r2SCAN predicts that a Ga atom (bonded to 4 O; 3.07 Å from the defect) at interstitial H (charge +1; as a hydroxyl; nearest metals Ga at 2.4 Å, In at 2.8 Å, Ga at 2.8 Å, In at 3.0 Å and Ga at 3.1 Å) in In-Ga-O in the amorphous phase (In:Ga at. ratio 1:2) (remark: not checked against measurements; a learned potential made the glass; without the cell's charged background, about 0.2 eV higher per unit of positive charge; with the core hole its sign may differ) has a Ga 1s XPS binding energy shift (initial-state approximation) referenced to the mean of all Ga sites in the defect-free film of -0.41 eV and an initial-state ΔBE(Ga 1s) vs. the same atom without the defect of 0.19 eV. r2SCAN predicts that a Ga atom (bonded to 4 O; 3.31 Å from the defect) at an O vacancy (charge 0; the missing O was bonded to 2 Ga and 1 Zn; nearest metals Ga at 1.5 Å, Ga at 1.6 Å, Zn at 3.3 Å, Ga at 3.3 Å and Ga at 3.5 Å) in Ga-Zn-O in the amorphous phase (Ga:Zn at. ratio 2:1) (remark: not checked against measurements; a learned potential made the glass; with the core hole its sign may differ) has a Ga 1s XPS binding energy shift (initial-state approximation) referenced to the mean of all Ga sites in the defect-free film of -0.47 eV and an initial-state ΔBE(Ga 1s) vs. the same atom without the defect of -0.07 eV.